Formula & Symmetry & Functional & Bulk modulus [GPa] \\
\hline
Y16Sc3Al5O36 & P1 & MACE-MPA-0+D3(BJ) (machine-learned potential) & 118 \\
orthorhombic ScAsO$_{4}$ & Cmcm & SevenNet-l3i5 (machine-learned potential) & 75 \\